First-principles data

Calculations on PbHgTe2 in Pmn21 (at 1 gigapascals) with vdW-DF2 yield a calculated band gap of 0.00 eV.
With r2SCAN0, we obtain for SrZrN2 in R-3m (+1.2% biaxial strain in the (0001) plane) a calculated band gap of 2.13 eV.